First-principles data

A (100) film of CsRbCaCl4 (about 8 Å thick, with Ba for the outermost Ca) was studied in DFT (PBEsol), where its calculated min. direct gap equals 4.518 eV.
Within LAK, the (112̄0) surface of lithium sulfide (Li₂S) in No. 194 (5.8 Å thick film) is found to have a calculated min. direct gap of 3.357 eV.
Within HSE06 hybrid DFT, the (010) Hg₂Zn₂S₃Se surface in No. 8 (10.0 Å thick film) is found to have a calculated min. direct gap of 2.191 eV.
Within r2SCAN meta-GGA, the (110) M-fergusonite lutetium niobate surface (4.7 Å thick film) is found to have a calculated min. direct gap of 4.412 eV.
Within PBEsol+D3, a sheet of AsSeCl in C2/m (2 layers) is found to have a calculated min. direct gap of 1.448 eV.
the (010) MgAgCl₃ surface in No. 11 (13.0 Å thick film) was studied in BEEF-vdW, where its calculated min. direct gap equals 3.132 eV.
A slab model of the (010) surface of K₂NaGaAs₂ (approximately 7 Å thick) was studied in HISS, where its calculated min. direct gap equals 1.445 eV.
Within HSE06 hybrid DFT, the (010) Ga₂AlBAs₄ surface in No. 8 (7.7 Å thick film) is found to have a calculated min. direct gap of 1.786 eV.
Within GW (G0W0@PBEsol), the (010) NaLiTe surface in No. 62 (4.6 Å thick film) is found to have a calculated min. direct gap of 3.949 eV.
Within r2SCAN meta-GGA, K₂MgH₃F in No. 71 is found to have a calculated min. direct gap of 4.475 eV.
the (100) Rb₂AgAuH₆ surface in No. 139 (5.8 Å thick film) was studied in HSE06 hybrid DFT, where its calculated min. direct gap equals 4.077 eV.
Within HSE06 hybrid DFT, the (112̄0) RbK₅P₂ surface in No. 156 (14.1 Å thick film) is found to have a calculated min. direct gap of 0.396 eV.
A 2D sheet of magnesium telluride (MgTe) in No. 166 (1-layer slab) was studied in GW (G0W0@r2SCAN), where its calculated min. direct gap equals 5.330 eV. Experimentally, bulk MgTe (zincblende, F-43m) has a band gap of 3.4 eV (direct, low temperature).
In₄PAs₃ in No. 8 was studied in HSE06 hybrid DFT, where its calculated min. direct gap equals 0.604 eV.
KBiTe₂ in No. 166 was studied in HSE12, where its calculated min. direct gap equals 2.084 eV.
ScCuOS in No. 166 was studied in HSE06 hybrid DFT, where its calculated min. direct gap equals 2.652 eV and its directional harmonic mean hole mass ⟨1/mh*⟩⁻¹ equals 0.739 m₀.